r2SCAN+U and HSE06 predicts that gillespite II (FeBaSi$_{4}$O$_{10}$) has a C$_{44}$ of 29.8 GPa, a C$_{55}$ of 14.6 GPa and a C$_{66}$ of 52.3 GPa. r2SCAN+rVV10 predicts that Pd2CrO6 (space group P-1) has an average phonon frequency of 402 cm-1, a Debye temperature from the mean phonon frequency of 772 K, a largest gap in the phonon spectrum of 0 cm-1, a ZPVE of 74.8 meV per atom and a specific heat at constant volume at 298 K of 0.448 J/g·K. r2SCAN+rVV10 predicts that monoclinic RhSeF (space group C2/m) (T = 300 K) has a median mean free path (MFP) of heat-conducting phonons of 39 nm, a median group velocity of heat-carrying phonons of 2.4 km/s and a median lifetime of heat-carrying phonons of 15 ps. r2SCAN+rVV10 predicts that Ti(IO3)4 (space group P-1) has an avg. on-site spring constant k of Ti of 308 N/m, an avg. on-site spring constant k of I of 558 N/m and an avg. on-site spring constant k of O of 218 N/m. r²SCAN predicts that monoclinic SbB$_{3}$O$_{6}$ (space group C2) has a wavenumber ν̃ of the most intense IR line of 1389 cm-1, an I$_{IR}$ of the strongest band of 2718 km/mol, a sum of IR intensities of 10794 km/mol and a frequency of the highest polar LO mode of 1530 cm-1. r²SCAN gives pyrite-type zinc disulfide a wavenumber ν̃ of the most intense IR line of 159 cm-1, an I$_{IR}$ of the strongest band of 614 km/mol, a sum of IR intensities of 703 km/mol and a frequency of the highest polar LO mode of 266 cm-1. HSE06+SOC gives trigonal tungsten sulfide selenide (space group P$\bar{3}$m1) a Seebeck tensor component S$_{aa}$ at 600 K without doping of -220 uV/K and a Seebeck tensor component S$_{aa}$ at 900 K without doping of -179 uV/K. r²SCAN predicts that NiCr5S8 (space group P2/m) (at 600 K) (remark: metallic, and in good metals electrons carry most of the heat; the lattice part leaves out scattering by electrons, so may be too high) has a κ$_{L}$ of 2.6 W/(m K), a lattice thermal conductivity κ$_{pure}$ of isotopically pure material of 2.6 W/(m K), a κ$_{L}$ at 100 nm grain size of 2.1 W/(m K), a lattice thermal diffusivity (D$_{lat}$) of 1.1 mm²/s, a C$_{V}$ of 2.41 MJ/(m³ K) and a heat-capacity-weighted anharmonic linewidth (% of frequency) of 3.4. r2SCAN+rVV10 predicts that ZnGa2Te2Se2 (space group P1) has a root-mean-square displacement of zinc atoms along a at 298 K of 0.117 Å, an rms displacement of Zn along the b axis at 298 K of 0.116 Å, an rms displacement of Zn along c at 298 K of 0.117 Å, a root-mean-square displacement of gallium atoms along a at 298 K of 0.109 Å, an rms displacement of Ga along the b axis at 298 K of 0.109 Å and an rms displacement of Ga along c at 298 K of 0.104 Å. r2SCAN+SOC gives holes in double perovskite BiNaCs$_{2}$F$_{6}$ (remark: The holes are so heavy that they may hop rather than move in bands, which the calculation assumes) a Seebeck coefficient (1e+18 cm⁻³ doping, 900 K) of 833 uV/K, a Seebeck coefficient (1e+19 cm⁻³ doping, 900 K) of 634 uV/K, a Seebeck coefficient (1e+20 cm⁻³ doping, 900 K) of 436 uV/K and a Seebeck coefficient (1e+21 cm⁻³ doping, 900 K) of 232 uV/K. r2SCAN+rVV10 and r2SCAN gives monoclinic LaKGeSe$_{4}$ (space group P2$_{1}$) (remark: signs depend on the cell's orientation) a piezoelectric constant d34 of -3.2 pC/N and a piezoelectric constant d36 of 3.0 pC/N. r²SCAN gives orthorhombic iridium(IV) sulfide (space group Pnma) a mean polar LO phonon energy of 37 meV.